crystal & symmetry & functional & calculated band gap [eV] \\
\hline
Sr$_{4}$TiNb$_{3}$O$_{12}$ & Im$\bar{3}$m, No. 229 & r²SCAN & 0.00 \\